* FeZn2 (I41/amd), (001) surface, 10.9 Å film: HSE magnetization M 0.90 μB/atom
* Fe1 Nb1 P1 (Pnma, orthorhombic), (010) slab, 7.1 Å film: GGA-PBEsol magnetization M 0.17 μB/atom
* Co1 Ga1 Mn1 Nb1, (110)-oriented film, about 10 Å thick, with Ni for the outermost Co: GGA-PBEsol magnetization M 0.29 μB/atom
* Co1 Cu3 Mn2 Ni2 (Fmmm, orthorhombic): GGA-PBEsol magnetization M 1.07 μB/atom
* Co4 Ga3 Hf2 (C2/m, monoclinic), (010) slab, 8.6 Å film: GGA-PBEsol magnetization M 0.00 μB/atom
* Ga2 Mn1 Pd3 (P4/mmm, tetragonal): GGA-PBEsol magnetization M 0.70 μB/atom
* Al2 Fe3 Ge1 (P63/mmc, hexagonal), (10-10) slab, 8.4 Å film: HSE magnetization M 1.25 μB/atom
* rhombohedral LaFeO3: HSE magnetization M 1.00 μB/atom [measured: LaFeO3 (orthorhombic perovskite, Pnma): saturation moment per atom 0.0088 μB (single crystal, in a saturating field, weak ferromagnetic moment of canted antiferromagnet, bulk)]
* Ho2Fe6BC3 (P-6m2): HSE magnetization M 0.84 μB/atom
* Cu5 Ni1 (P-3m1, trigonal): WC magnetization M 0.00 μB/atom
* CoPt5 (Cmmm), (010) surface, 5.8 Å film: N12 magnetization M 0.58 μB/atom
* Co5Ge3 (P63/mcm), (10-11) surface, 7.4 Å film: HSE magnetization M 1.00 μB/atom